First-principles data

| Crystal | Space group | Case | Method | avg. screening shift (Si 2p3/2) [eV] |
|---|---|---|---|---|
| AlSi2C2N | P63mc | element: Si | r2SCAN | 0.94 |